* monoclinic Al2BGaSb4 (Cm): DFT-r2SCAN (remark: doubtful: the gap is so narrow that the bands may be inverted) me* 0.22 m0
* Al2PAs (R3m): DFT-r2SCAN me* 0.32 m0
* chalcopyrite ZnSiP2 (I-42d): GLLB-SC me* 0.36 m0 [experiment: electron mass 0.11 m_e (300 K, Hall effect)]
* MgSn2ZnO4 (P4mm): PBE+D3(BJ) me* 0.53 m0
* Cd2SeTe (P3m1), +1.5% biaxial strain in the (0001) plane: DFT-PBEsol (remark: doubtful: the gap is so narrow that the bands may be inverted) me* 0.04 m0
* monoclinic GeO7SnY2 (Cm): optB88-vdW me* 0.46 m0
* NaSb2NbO6 (P4mm), at 4 GPa: PBE+D3(BJ) me* 0.56 m0
* rutile O2Ti (P4_2/mnm): DFT (LDA) (remark: doubtful) me* 0.84 m0 [experiment: O2Ti (anatase, I41/amd): electron mass 1 m_e (single crystal)]
* SrGa2Se4 (Cccm): DFT-r2SCAN me* 0.37 m0
* ScHO2 (Cmc21), at 2 GPa: r2SCAN+D3(BJ) (remark: doubtful) me* 1.69 m0
* tetragonal HfO6Sr2Ti (P4/mmm), under 2.5 GPa: DFT-PBEsol (remark: doubtful) me* 0.64 m0
* wurtzite GaP (P63mc), +1.5% uniaxial strain along [1-100], other dimensions held: WC me* 0.17 m0 [experiment: unstrained GaP (F-43m): electron mass 0.34 m_e (minimum on [100] axis, liquid-helium temperature)]
* InS, two-dimensional (2D) nanosheet: DFT (LDA) me* 0.37 m0
* trigonal ordered SnS1.25Se0.75 (P3m1), biaxial ε∥ = +3%, (0001) plane: DFT (LDA) me* 0.32 m0
* orthorhombic CuK2Sb (Cmcm), (001)-plane biaxial strain: +2%, cell clamped out of plane: DFT-r2SCAN me* 0.43 m0
* tetragonal CaNaSb (P4/nmm): DFT-PBEsol me* 0.45 m0